binary-encounter-Bethe (BEB) theory on Hartree-Fock orbitals with an ωB97M-V threshold predicts that gaseous ZnMe(OH) (name: hydroxo(methyl)zinc) (remark: not checked against measurements) has a maximum total electron-impact ionization cross section of 7.49 Å² and an electron kinetic energy at the ionisation cross-section peak (E_peak) of 87 eV.